Calculated properties

Within DFT-PBEsol, MoCSi (I4mm) (remark: without LO-TO splitting) is found to have a top optical phonon of 467 cm⁻¹.